Relaxed structures from a DFT study of As substituting for Si at the Σ3 (112)[1-10] symmetric tilt grain boundary in diamond-cubic Si

They can include metastable forms and reference structures, such as a clean host or a free molecule. Learned potentials proposed many of the starting structures, and made any amorphous part.

A periodic cell (AsSi223, net moment 0.3 μB), relaxed in r2SCAN:
224
Lattice="11.549 9.4297 0 -3.8497 9.4297 0 0 0 31.8957" pbc="T T T"
Si -2.78 10.247 0.085
Si 0.858 10.244 0.083
Si 4.919 10.247 0.085
Si 8.557 10.244 0.083
Si 2.887 11.463 0.443
Si 10.586 11.463 0.443
Si -0.959 11.7 0.495
Si 6.739 11.7 0.495
Si 0.894 6.316 1.68
Si 4.879 6.317 1.675
Si -2.187 8.612 1.72
Si 0.267 8.614 1.729
Si 5.511 8.612 1.72
Si 7.965 8.614 1.728
Si 4.743 15.746 1.68
Si 8.729 15.746 1.675
Si -0.967 2.99 2.67
Si 2.889 3.177 2.692
Si 2.888 5.575 2.736
Si 2.883 12.42 2.671
Si 6.738 12.607 2.692
Si 6.738 15.005 2.735
Si -0.966 5.37 2.776
Si 2.884 14.801 2.776
Si 0.987 2.331 3.81
Si 0.935 11.762 3.826
Si 4.837 11.761 3.812
Si 8.633 11.761 3.825
Si -2.811 9.406 3.863
Si 0.877 9.406 3.886
Si 4.887 9.406 3.863
Si 8.576 9.404 3.885
Si 2.893 8.631 4.905
Si 6.743 18.06 4.904
Si -0.968 6.219 4.991
Si 6.731 6.219 4.991
Si 2.888 6.274 4.979
Si 6.739 15.704 4.978
Si -0.979 8.588 5.081
Si 6.72 8.588 5.08
Si 0.965 3.115 6.02
Si 0.955 12.541 6.044
Si 4.815 12.544 6.023
Si 8.657 12.539 6.043
Si 0.97 5.467 6.088
Si 4.801 5.466 6.104
Si 4.82 14.897 6.086
Si 8.651 14.894 6.102
Si -0.953 2.332 7.127
Si -0.976 11.747 7.135
Si 6.724 11.744 7.136
Si 2.897 11.76 7.127
Si 2.904 9.402 7.171
Si 10.606 9.403 7.169
Si -0.985 9.387 7.283
Si 6.716 9.386 7.283
Si 4.801 6.243 8.335
Si 0.966 6.253 8.309
Si 0.982 8.602 8.295
Si 8.685 8.604 8.294
Si 4.818 15.684 8.306
Si 8.658 15.672 8.331
Si -2.911 8.592 8.392
Si 4.788 8.597 8.391
Si -0.943 3.12 9.333
Si 2.864 3.117 9.336
Si 2.887 12.556 9.335
Si 6.735 12.552 9.339
Si -0.953 5.487 9.445
Si 2.899 14.92 9.439
Si 6.725 14.912 9.448
Si 2.873 5.48 9.453
Si 0.957 2.264 10.415
Si 0.955 11.734 10.358
Si 4.809 11.675 10.357
Si 8.672 11.732 10.359
Si 0.974 9.394 10.502
Si 8.681 9.39 10.504
Si -2.898 9.362 10.655
Si 4.801 9.35 10.665
Si -0.925 6.295 11.684
Si 2.846 6.293 11.691
Si 6.76 6.287 11.68
Si 6.713 15.718 11.685
Si -0.89 8.658 11.755
Si 2.812 8.657 11.781
Si 6.817 8.656 11.76
Si 10.517 8.657 11.787
Si 0.936 12.638 12.476
Si 8.687 12.637 12.477
Si 0.962 3 12.6
As 4.81 12.423 12.602
Si 0.961 5.36 12.735
Si 4.803 5.521 12.711
Si 4.811 14.839 12.749
Si 8.668 14.951 12.71
Si 2.965 2.438 13.721
Si 2.722 11.867 13.747
Si 10.507 11.866 13.721
Si 6.903 11.869 13.752
Si -0.272 9.578 13.914
Si 2.193 9.564 13.928
Si 7.427 9.566 13.923
Si 9.889 9.58 13.925
Si 0.962 5.283 15.071
Si 4.806 5.439 15.059
Si 4.811 14.703 15.087
Si 8.667 14.87 15.058
Si -1.009 4.037 15.469
Si 2.932 4.036 15.47
Si 2.832 13.474 15.477
Si 6.793 13.474 15.481
Si -0.858 8.62 16.028
Si 2.779 8.614 16.037
Si 6.836 8.618 16.035
Si 10.477 8.617 16.031
Si 0.957 7.161 16.441
Si 8.658 7.166 16.443
Si -2.888 7.4 16.388
Si 4.81 7.396 16.393
Si -1.032 3.115 17.62
Si 2.953 3.116 17.625
Si 2.818 12.541 17.625
Si 6.804 12.542 17.63
Si -0.271 10.248 17.676
Si 2.182 10.249 17.667
Si 7.435 10.248 17.676
Si 9.886 10.25 17.666
Si 0.959 6.256 18.638
Si 4.813 6.438 18.619
Si 4.809 15.686 18.639
Si 8.662 15.871 18.616
Si 0.959 3.858 18.68
Si 4.811 4.058 18.722
Si 4.809 13.288 18.681
Si 8.664 13.49 18.721
Si -0.937 7.101 19.771
Si 2.859 7.101 19.758
Si 6.762 7.102 19.771
Si -0.881 9.457 19.833
Si 2.809 9.456 19.81
Si 6.818 9.457 19.832
Si 10.51 9.457 19.809
Si 6.71 16.531 19.758
Si 0.954 0.801 20.854
Si 0.959 3.157 20.924
Si 4.803 10.23 20.852
Si 0.966 12.64 20.938
Si 4.808 12.587 20.925
Si 8.665 12.641 20.937
Si 0.976 10.27 21.028
Si 8.676 10.27 21.027
Si -0.954 3.966 22.049
Si 2.878 3.963 22.035
Si -0.959 6.321 21.988
Si 2.883 6.315 21.969
Si 6.741 6.321 21.988
Si 2.896 13.396 22.049
Si 6.728 13.393 22.035
Si 6.732 15.744 21.968
Si 0.971 7.11 23.083
Si 4.802 7.095 23.075
Si 8.671 7.111 23.083
Si -2.909 9.455 23.119
Si 4.79 9.456 23.118
Si 8.651 16.524 23.075
Si 0.982 9.47 23.23
Si 8.681 9.47 23.229
Si -0.986 10.255 24.241
Si 6.713 10.255 24.241
Si -0.958 3.187 24.278
Si 2.88 3.175 24.256
Si 2.909 10.268 24.341
Si 10.608 10.268 24.341
Si 2.892 12.617 24.279
Si 6.729 12.605 24.257
Si 0.976 6.311 25.287
Si 4.795 6.306 25.283
Si 4.826 15.741 25.287
Si 8.645 15.736 25.283
Si 0.971 3.946 25.401
Si 4.801 3.939 25.391
Si 4.821 13.376 25.401
Si 8.65 13.369 25.391
Si -0.966 7.122 26.31
Si 6.733 7.122 26.31
Si 2.887 7.162 26.359
Si -0.98 9.464 26.45
Si 6.719 9.464 26.45
Si 6.737 16.592 26.359
Si 2.895 9.495 26.605
Si 10.595 9.495 26.605
Si 0.993 3.136 27.641
Si 0.929 12.565 27.634
Si 4.843 12.566 27.641
Si 8.628 12.565 27.635
Si -2.818 10.202 27.727
Si 0.885 10.201 27.703
Si 4.881 10.202 27.727
Si 8.584 10.201 27.702
Si -0.964 6.236 28.438
Si 6.735 6.236 28.438
Si 2.887 6.427 28.544
Si 6.737 15.856 28.544
Si -0.965 3.917 28.658
Si 2.887 4.067 28.68
Si 2.885 13.347 28.658
Si 6.737 13.497 28.68
Si -2.81 6.999 29.666
Si 0.884 6.998 29.665
Si 4.889 6.999 29.666
Si 4.734 16.428 29.665
Si -2.193 9.287 29.873
Si 0.271 9.288 29.864
Si 5.506 9.287 29.873
Si 7.97 9.288 29.864
Si -0.963 3.994 31.009
Si 2.887 4.148 31.018
Si 2.887 13.424 31.009
Si 6.737 13.577 31.018
Si 0.916 5.396 31.421
Si 4.858 5.395 31.419
Si 4.765 14.826 31.421
Si 8.708 14.825 31.419

A periodic cell (AsSi223, net moment 0.3 μB), relaxed in r2SCAN:
224
Lattice="11.549 9.4297 0 -3.8497 9.4297 0 0 0 31.8957" pbc="T T T"
Si 0.859 10.249 0.084
Si 8.559 10.249 0.084
Si -2.778 10.252 0.086
Si 4.921 10.252 0.086
Si 2.888 11.468 0.443
Si 10.587 11.469 0.444
Si -0.959 11.705 0.496
Si 6.741 11.704 0.496
Si 0.896 6.322 1.68
Si 4.88 6.321 1.678
Si -2.186 8.617 1.722
Si 0.268 8.619 1.73
Si 5.513 8.616 1.72
Si 7.967 8.619 1.73
Si 4.746 15.752 1.68
Si 8.73 15.751 1.678
Si -0.964 2.996 2.671
Si 2.889 3.181 2.693
Si 2.889 5.579 2.736
Si 2.886 12.425 2.67
Si 6.739 12.611 2.693
Si 6.739 15.009 2.737
Si -0.963 5.375 2.776
Si 2.887 14.804 2.775
Si 0.989 2.335 3.813
Si 0.937 11.764 3.823
Si 4.839 11.764 3.811
Si 8.636 11.764 3.824
Si -2.81 9.41 3.866
Si 0.878 9.409 3.888
Si 4.89 9.409 3.864
Si 8.579 9.409 3.887
Si 2.895 8.633 4.903
Si 6.745 18.063 4.905
Si -0.968 6.222 4.993
Si 6.733 6.223 4.989
Si 2.889 6.278 4.978
Si 6.74 15.707 4.979
Si -0.977 8.591 5.081
Si 6.722 8.591 5.08
Si 0.964 3.118 6.025
Si 0.957 12.541 6.041
Si 4.817 12.546 6.022
Si 8.657 12.542 6.042
Si 0.971 5.47 6.09
Si 4.802 5.466 6.096
Si 4.82 14.897 6.087
Si 8.652 14.895 6.102
Si -0.954 2.334 7.128
Si -0.972 11.747 7.131
Si 6.727 11.749 7.134
Si 2.898 11.764 7.123
Si 2.906 9.406 7.168
Si 10.605 9.405 7.171
Si -0.985 9.389 7.283
Si 6.716 9.391 7.281
Si 4.804 6.243 8.323
Si 0.96 6.258 8.315
Si 0.985 8.608 8.294
Si 8.683 8.603 8.293
Si 4.822 15.685 8.31
Si 8.653 15.671 8.33
Si -2.912 8.59 8.393
Si 4.789 8.592 8.389
Si -0.952 3.117 9.335
Si 2.863 3.11 9.337
Si 2.908 12.546 9.332
Si 6.723 12.546 9.337
Si -0.957 5.483 9.444
Si 2.878 5.47 9.435
Si 2.893 14.908 9.425
Si 6.728 14.908 9.453
Si 0.965 11.741 10.349
Si 0.954 2.26 10.411
Si 4.815 11.694 10.409
Si 8.66 11.731 10.364
Si 0.975 9.389 10.508
Si 8.677 9.386 10.502
Si -2.902 9.36 10.657
Si 4.802 9.362 10.653
Si -0.934 6.291 11.682
Si 2.785 6.303 11.656
Si 6.834 6.305 11.65
Si 6.704 15.722 11.688
Si -0.89 8.653 11.753
Si 2.822 8.663 11.784
Si 6.807 8.664 11.762
Si 10.513 8.653 11.781
Si 0.957 12.568 12.503
Si 8.659 12.622 12.489
Si 0.947 2.993 12.595
Si 4.818 12.423 12.596
Si 0.943 5.349 12.74
As 4.811 5.513 12.71
Si 4.824 14.78 12.74
Si 8.66 14.939 12.711
Si 2.943 2.428 13.723
Si 2.822 11.861 13.723
Si 6.818 11.861 13.719
Si 10.498 11.859 13.721
Si -0.279 9.566 13.912
Si 2.183 9.573 13.924
Si 7.429 9.572 13.919
Si 9.89 9.569 13.924
Si 0.949 5.283 15.074
Si 4.809 5.402 15.13
Si 4.817 14.714 15.074
Si 8.659 14.865 15.059
Si -1.019 4.032 15.47
Si 2.912 4.025 15.473
Si 2.856 13.457 15.473
Si 6.787 13.461 15.472
Si -0.864 8.617 16.031
Si 2.769 8.616 16.031
Si 6.845 8.617 16.03
Si 10.476 8.613 16.032
Si 0.952 7.161 16.443
Si 8.659 7.159 16.447
Si -2.892 7.395 16.39
Si 4.81 7.413 16.383
Si -1.035 3.113 17.622
Si 2.951 3.111 17.631
Si 2.819 12.541 17.627
Si 6.804 12.544 17.627
Si -0.27 10.244 17.676
Si 2.183 10.248 17.668
Si 7.43 10.247 17.678
Si 9.884 10.247 17.667
Si 0.956 6.254 18.639
Si 4.813 6.437 18.613
Si 4.81 15.682 18.642
Si 8.662 15.869 18.618
Si 0.954 3.856 18.684
Si 4.812 4.057 18.72
Si 4.812 13.285 18.686
Si 8.662 13.489 18.723
Si -0.939 7.1 19.773
Si 2.859 7.099 19.755
Si 6.762 7.1 19.77
Si -0.882 9.456 19.834
Si 2.81 9.454 19.811
Si 6.818 9.456 19.833
Si 10.508 9.455 19.81
Si 6.71 16.529 19.761
Si 0.952 0.8 20.854
Si 0.958 3.156 20.928
Si 4.804 10.228 20.855
Si 0.966 12.64 20.939
Si 4.809 12.584 20.929
Si 8.665 12.64 20.939
Si 0.976 10.27 21.028
Si 8.676 10.27 21.029
Si 2.877 3.963 22.036
Si -0.959 6.32 21.99
Si 2.884 6.315 21.968
Si 6.74 6.32 21.988
Si 6.728 13.392 22.038
Si 6.732 15.744 21.971
Si -0.954 3.965 22.051
Si 2.896 13.395 22.05
Si -2.897 7.095 23.077
Si 0.972 7.111 23.082
Si 4.802 7.095 23.076
Si 8.67 7.111 23.083
Si -2.908 9.456 23.12
Si 4.792 9.455 23.12
Si 0.983 9.471 23.23
Si 8.682 9.471 23.231
Si -0.986 10.256 24.242
Si 6.714 10.256 24.243
Si -0.957 3.188 24.28
Si 2.881 3.177 24.258
Si 2.91 10.269 24.342
Si 10.609 10.269 24.342
Si 2.893 12.618 24.28
Si 6.731 12.606 24.259
Si 0.978 6.313 25.287
Si 4.796 6.308 25.284
Si 4.826 15.743 25.288
Si 8.646 15.738 25.285
Si 0.972 3.948 25.402
Si 4.802 3.941 25.393
Si 4.822 13.378 25.402
Si 8.651 13.37 25.393
Si -0.965 7.125 26.31
Si 6.734 7.125 26.311
Si 2.889 7.165 26.36
Si 6.738 16.595 26.359
Si -0.979 9.467 26.451
Si 6.72 9.467 26.451
Si 2.897 9.497 26.606
Si 10.596 9.497 26.606
Si 0.995 3.139 27.642
Si 0.93 12.568 27.637
Si 4.844 12.569 27.643
Si 8.63 12.568 27.637
Si -2.817 10.205 27.728
Si 0.886 10.204 27.703
Si 4.882 10.205 27.728
Si 8.586 10.204 27.704
Si -0.962 6.24 28.439
Si 6.737 6.24 28.439
Si 2.889 6.43 28.545
Si 6.739 15.86 28.545
Si -0.963 3.921 28.66
Si 2.888 4.071 28.682
Si 2.886 13.351 28.66
Si 6.738 13.5 28.682
Si -2.808 7.003 29.667
Si 0.886 7.003 29.666
Si 4.891 7.003 29.667
Si 4.736 16.432 29.665
Si -2.192 9.291 29.874
Si 0.273 9.292 29.866
Si 5.507 9.291 29.874
Si 7.972 9.292 29.866
Si -0.962 4 31.011
Si 2.888 4.153 31.02
Si 2.888 13.429 31.011
Si 6.738 13.582 31.02
Si 0.917 5.402 31.421
Si 4.859 5.4 31.421
Si 4.767 14.831 31.421
Si 8.709 14.83 31.421

A periodic cell (AsSi223, net moment 0.3 μB), relaxed in r2SCAN:
224
Lattice="11.549 9.4297 0 -3.8497 9.4297 0 0 0 31.8957" pbc="T T T"
Si -2.779 10.246 0.085
Si 0.859 10.243 0.083
Si 4.92 10.246 0.085
Si 8.558 10.243 0.083
Si 2.887 11.462 0.443
Si 10.586 11.462 0.443
Si -0.959 11.699 0.495
Si 6.74 11.699 0.495
Si 0.894 6.315 1.681
Si 4.88 6.316 1.677
Si -2.187 8.611 1.72
Si 0.267 8.613 1.73
Si 5.512 8.611 1.721
Si 7.967 8.613 1.73
Si 4.744 15.745 1.681
Si 8.729 15.746 1.676
Si -0.966 2.989 2.671
Si 2.89 3.175 2.693
Si 2.889 5.574 2.737
Si 2.884 12.419 2.672
Si 6.739 12.605 2.693
Si 6.738 15.004 2.737
Si -0.966 5.369 2.777
Si 2.885 14.799 2.777
Si 0.988 2.33 3.812
Si 0.935 11.759 3.827
Si 4.838 11.76 3.813
Si 8.634 11.759 3.827
Si -2.81 9.404 3.864
Si 0.878 9.403 3.887
Si 4.889 9.405 3.864
Si 8.577 9.403 3.888
Si 2.895 8.63 4.907
Si 6.744 18.06 4.906
Si -0.969 6.217 4.994
Si 6.731 6.217 4.994
Si 2.89 6.273 4.981
Si 6.739 15.703 4.981
Si -0.979 8.587 5.082
Si 6.72 8.588 5.083
Si 0.965 3.114 6.023
Si 0.957 12.537 6.045
Si 4.815 12.544 6.025
Si 8.656 12.537 6.045
Si 0.97 5.466 6.09
Si 4.803 5.463 6.107
Si 4.82 14.896 6.092
Si 8.649 14.892 6.107
Si -0.953 2.334 7.131
Si -0.975 11.746 7.138
Si 6.725 11.747 7.139
Si 2.896 11.762 7.132
Si 2.906 9.401 7.173
Si 10.606 9.403 7.172
Si -0.984 9.387 7.284
Si 6.716 9.387 7.285
Si 4.804 6.24 8.337
Si 0.968 6.253 8.31
Si 0.984 8.603 8.296
Si 8.684 8.604 8.295
Si 4.817 15.684 8.314
Si 8.654 15.671 8.337
Si -2.912 8.591 8.396
Si 4.788 8.589 8.396
Si -0.944 3.122 9.338
Si 2.866 3.115 9.341
Si 2.903 12.549 9.341
Si 6.719 12.545 9.345
Si -0.952 5.488 9.445
Si 2.9 14.914 9.448
Si 2.874 5.48 9.454
Si 6.722 14.908 9.459
Si 0.959 2.267 10.419
Si 0.961 11.737 10.363
Si 4.81 11.691 10.415
Si 8.665 11.739 10.364
Si 0.976 9.395 10.504
Si 8.678 9.396 10.502
Si -2.897 9.364 10.66
Si 4.8 9.357 10.662
Si -0.924 6.294 11.685
Si 2.846 6.291 11.691
Si 6.759 6.297 11.693
Si 6.712 15.728 11.701
Si -0.887 8.658 11.756
Si 2.812 8.654 11.781
Si 6.816 8.659 11.756
Si 10.513 8.661 11.782
Si 0.953 12.626 12.489
Si 8.666 12.627 12.49
Si 0.959 3 12.605
Si 4.809 12.401 12.613
Si 0.959 5.359 12.735
Si 4.803 5.513 12.707
Si 4.809 14.759 12.68
Si 8.67 14.944 12.708
Si 2.963 2.436 13.72
Si 2.791 11.854 13.712
Si 6.826 11.858 13.712
Si 10.505 11.868 13.723
Si -0.277 9.575 13.915
Si 2.183 9.566 13.922
Si 7.432 9.568 13.91
Si 9.89 9.578 13.92
Si 0.96 5.286 15.071
Si 4.79 5.449 15.053
As 4.808 14.708 15.081
Si 8.679 14.88 15.055
Si -1.009 4.037 15.469
Si 2.929 4.034 15.47
Si 2.761 13.433 15.47
Si 6.859 13.431 15.471
Si -0.857 8.622 16.03
Si 2.772 8.616 16.031
Si 6.823 8.623 16.019
Si 10.489 8.621 16.021
Si 0.955 7.162 16.444
Si -2.883 7.401 16.397
Si 4.802 7.399 16.396
Si 8.655 7.214 16.484
Si -1.032 3.117 17.619
Si 2.953 3.119 17.624
Si 2.813 12.546 17.629
Si 6.805 12.545 17.632
Si 7.432 10.247 17.67
Si -0.271 10.253 17.676
Si 2.181 10.252 17.664
Si 9.883 10.251 17.662
Si 0.957 6.256 18.639
Si 4.81 6.441 18.621
Si 8.664 15.871 18.62
Si 0.96 3.859 18.681
Si 4.808 4.063 18.723
Si 4.807 13.292 18.678
Si 8.665 13.49 18.721
Si 4.806 15.688 18.652
Si -0.936 7.103 19.773
Si 2.856 7.102 19.759
Si 6.757 7.107 19.773
Si -0.882 9.459 19.832
Si 2.808 9.458 19.807
Si 6.816 9.462 19.829
Si 10.51 9.46 19.806
Si 6.713 16.535 19.761
Si 0.954 0.803 20.853
Si 0.958 3.158 20.924
Si 4.8 10.233 20.85
Si 0.965 12.642 20.938
Si 4.806 12.588 20.926
Si 8.665 12.642 20.938
Si 0.976 10.272 21.027
Si 8.675 10.273 21.025
Si -0.954 3.966 22.049
Si 2.876 3.964 22.035
Si -0.959 6.321 21.989
Si 2.882 6.316 21.97
Si 6.74 6.323 21.989
Si 2.894 13.397 22.049
Si 6.727 13.393 22.034
Si 6.731 15.745 21.97
Si -2.898 7.095 23.076
Si 0.971 7.111 23.084
Si 4.801 7.097 23.075
Si 8.67 7.112 23.083
Si -2.909 9.456 23.118
Si 4.79 9.458 23.116
Si 0.981 9.471 23.229
Si 8.681 9.472 23.228
Si -0.987 10.255 24.241
Si 6.713 10.256 24.24
Si -0.958 3.188 24.278
Si 2.88 3.176 24.256
Si 2.908 10.268 24.34
Si 10.608 10.268 24.34
Si 2.892 12.618 24.278
Si 6.729 12.606 24.256
Si 0.976 6.311 25.287
Si 4.795 6.307 25.283
Si 4.826 15.741 25.287
Si 8.645 15.736 25.284
Si 0.971 3.946 25.401
Si 4.8 3.94 25.391
Si 4.82 13.376 25.4
Si 8.65 13.369 25.391
Si -0.966 7.122 26.311
Si 6.733 7.122 26.31
Si 2.887 7.162 26.359
Si -0.98 9.464 26.45
Si 6.719 9.464 26.449
Si 6.737 16.592 26.36
Si 2.895 9.495 26.604
Si 10.595 9.494 26.604
Si 0.993 3.136 27.641
Si 0.929 12.565 27.635
Si 4.843 12.566 27.641
Si 8.628 12.565 27.635
Si -2.818 10.201 27.727
Si 0.885 10.201 27.702
Si 4.881 10.202 27.727
Si 8.584 10.2 27.702
Si -0.964 6.236 28.439
Si 6.736 6.236 28.439
Si 2.887 6.426 28.544
Si 6.737 15.856 28.544
Si -0.964 3.917 28.659
Si 2.887 4.066 28.681
Si 2.885 13.347 28.658
Si 6.737 13.496 28.681
Si -2.81 6.998 29.667
Si 0.885 6.997 29.666
Si 4.889 6.998 29.667
Si 4.734 16.427 29.665
Si -2.193 9.287 29.873
Si 0.272 9.287 29.864
Si 5.506 9.287 29.873
Si 7.971 9.287 29.864
Si -0.963 3.994 31.01
Si 2.888 4.147 31.019
Si 2.887 13.423 31.009
Si 6.737 13.576 31.018
Si 0.916 5.395 31.421
Si 4.858 5.395 31.42
Si 4.766 14.825 31.421
Si 8.708 14.824 31.42

A periodic cell (AsSi223, net moment 0.3 μB), relaxed in r2SCAN:
224
Lattice="11.549 9.4297 0 -3.8497 9.4297 0 0 0 31.8957" pbc="T T T"
Si -2.779 10.249 0.086
Si 0.859 10.246 0.084
Si 4.92 10.249 0.086
Si 8.558 10.247 0.084
Si 2.887 11.466 0.444
Si 10.587 11.466 0.444
Si -0.959 11.702 0.496
Si 6.74 11.702 0.495
Si 0.895 6.32 1.682
Si 4.88 6.32 1.677
Si -2.187 8.614 1.721
Si 0.268 8.617 1.731
Si 5.513 8.615 1.72
Si 7.967 8.617 1.73
Si 4.744 15.749 1.681
Si 8.73 15.749 1.678
Si -0.965 2.993 2.671
Si 2.889 3.179 2.693
Si 2.89 5.577 2.738
Si 2.884 12.423 2.671
Si 6.739 12.609 2.692
Si 6.739 15.007 2.736
Si -0.964 5.373 2.777
Si 2.885 14.803 2.776
Si 0.988 2.333 3.812
Si 0.935 11.764 3.826
Si 4.838 11.763 3.811
Si 8.634 11.763 3.825
Si -2.811 9.408 3.864
Si 0.878 9.408 3.889
Si 4.887 9.408 3.863
Si 8.577 9.407 3.888
Si 2.895 8.632 4.906
Si 6.744 18.062 4.905
Si -0.968 6.222 4.993
Si 6.73 6.223 4.991
Si 2.89 6.277 4.981
Si 6.74 15.707 4.978
Si -0.979 8.591 5.082
Si 6.719 8.591 5.081
Si 0.966 3.117 6.023
Si 0.956 12.542 6.044
Si 4.814 12.547 6.023
Si 8.658 12.541 6.042
Si 0.971 5.468 6.089
Si 4.803 5.468 6.106
Si 4.82 14.898 6.085
Si 8.651 14.896 6.103
Si -0.953 2.336 7.128
Si -0.973 11.748 7.135
Si 6.727 11.749 7.131
Si 2.896 11.764 7.125
Si 2.904 9.404 7.172
Si 10.605 9.407 7.17
Si -0.984 9.39 7.284
Si 6.716 9.393 7.282
Si 4.798 6.249 8.338
Si 0.967 6.254 8.31
Si 0.984 8.604 8.294
Si 8.684 8.608 8.29
Si 4.816 15.686 8.304
Si 8.658 15.675 8.335
Si -2.912 8.593 8.395
Si 4.789 8.598 8.396
Si -0.942 3.123 9.334
Si 2.865 3.116 9.337
Si 2.899 12.548 9.332
Si 6.72 12.546 9.334
Si -0.952 5.486 9.444
Si 2.899 14.91 9.428
Si 6.721 14.906 9.439
Si 2.873 5.479 9.454
Si 0.959 2.265 10.413
Si 0.959 11.733 10.359
Si 4.81 11.7 10.398
Si 8.665 11.739 10.357
Si 0.975 9.392 10.503
Si 8.676 9.398 10.498
Si -2.895 9.36 10.659
Si 4.798 9.362 10.668
Si -0.929 6.291 11.683
Si 2.85 6.291 11.689
Si 6.705 6.315 11.652
Si 6.762 15.749 11.66
Si -0.887 8.655 11.757
Si 2.812 8.653 11.782
Si 6.819 8.668 11.759
Si 10.507 8.671 11.785
Si 0.951 12.617 12.487
Si 8.665 12.62 12.486
Si 0.958 2.996 12.598
Si 4.806 12.351 12.609
Si 0.958 5.355 12.732
Si 4.797 5.501 12.719
As 4.807 14.782 12.725
Si 8.674 14.934 12.719
Si 2.958 2.43 13.718
Si 2.787 11.857 13.722
Si 6.827 11.863 13.72
Si 10.507 11.866 13.719
Si -0.276 9.572 13.915
Si 2.185 9.564 13.923
Si 7.43 9.57 13.918
Si 9.887 9.579 13.927
Si 0.961 5.285 15.068
Si 4.803 5.436 15.064
Si 4.808 14.682 15.129
Si 8.666 14.869 15.064
Si -1.007 4.037 15.469
Si 2.927 4.031 15.47
Si 2.821 13.457 15.468
Si 6.799 13.459 15.469
Si -0.859 8.618 16.029
Si 2.774 8.613 16.032
Si 6.83 8.622 16.027
Si 10.484 8.62 16.029
Si 0.956 7.16 16.442
Si 8.656 7.179 16.43
Si -2.886 7.4 16.393
Si 4.806 7.397 16.392
Si -1.031 3.115 17.62
Si 2.953 3.114 17.625
Si 2.817 12.541 17.624
Si 6.804 12.543 17.628
Si -0.271 10.247 17.676
Si 2.183 10.247 17.666
Si 7.432 10.247 17.675
Si 9.886 10.25 17.666
Si 0.958 6.254 18.638
Si 4.812 6.439 18.618
Si 4.808 15.682 18.628
Si 8.664 15.869 18.618
Si 0.959 3.856 18.682
Si 4.81 4.059 18.722
Si 4.808 13.284 18.679
Si 8.664 13.489 18.722
Si -0.936 7.1 19.772
Si 2.858 7.099 19.758
Si 6.763 7.1 19.766
Si -0.88 9.456 19.833
Si 2.808 9.454 19.81
Si 6.82 9.456 19.831
Si 10.508 9.454 19.808
Si 6.709 16.529 19.754
Si 0.954 0.798 20.852
Si 0.958 3.155 20.924
Si 4.803 10.228 20.851
Si 0.966 12.64 20.937
Si 4.809 12.585 20.924
Si 8.665 12.639 20.937
Si 0.976 10.269 21.029
Si 8.677 10.269 21.028
Si -0.953 3.964 22.049
Si 2.878 3.962 22.035
Si -0.958 6.319 21.989
Si 2.883 6.314 21.969
Si 6.743 6.319 21.985
Si 2.896 13.395 22.049
Si 6.728 13.391 22.035
Si 6.731 15.743 21.966
Si 0.972 7.109 23.084
Si 4.803 7.094 23.074
Si 8.672 7.109 23.083
Si -2.908 9.454 23.118
Si 4.792 9.454 23.117
Si 8.651 16.523 23.074
Si 0.982 9.469 23.23
Si 8.682 9.469 23.23
Si -0.986 10.254 24.242
Si 6.714 10.254 24.241
Si -0.957 3.187 24.279
Si 2.881 3.175 24.257
Si 2.91 10.267 24.341
Si 10.609 10.267 24.341
Si 2.893 12.616 24.278
Si 6.73 12.605 24.257
Si 0.977 6.31 25.288
Si 4.797 6.306 25.282
Si 4.827 15.74 25.287
Si 8.645 15.736 25.283
Si 0.972 3.945 25.401
Si 4.802 3.938 25.391
Si 4.822 13.375 25.402
Si 8.651 13.368 25.392
Si -0.966 7.122 26.31
Si 6.734 7.122 26.31
Si 2.889 7.162 26.359
Si 6.738 16.592 26.359
Si -0.979 9.464 26.45
Si 6.72 9.464 26.45
Si 2.897 9.494 26.605
Si 10.596 9.494 26.605
Si 0.994 3.136 27.642
Si 0.93 12.565 27.635
Si 4.844 12.566 27.642
Si 8.629 12.565 27.636
Si -2.817 10.202 27.728
Si 0.886 10.201 27.703
Si 4.882 10.202 27.728
Si 8.585 10.201 27.703
Si -0.963 6.237 28.439
Si 6.737 6.237 28.439
Si 2.889 6.427 28.544
Si 6.738 15.857 28.545
Si -0.963 3.918 28.66
Si 2.888 4.067 28.681
Si 2.886 13.348 28.66
Si 6.738 13.497 28.682
Si -2.809 7 29.667
Si 0.886 6.999 29.665
Si 4.891 7 29.667
Si 4.735 16.429 29.665
Si -2.192 9.288 29.874
Si 0.273 9.289 29.866
Si 5.507 9.288 29.874
Si 7.972 9.289 29.865
Si -0.962 3.997 31.011
Si 2.888 4.15 31.019
Si 2.887 13.426 31.011
Si 6.738 13.579 31.019
Si 0.917 5.399 31.422
Si 4.859 5.398 31.421
Si 4.766 14.828 31.422
Si 8.708 14.827 31.421
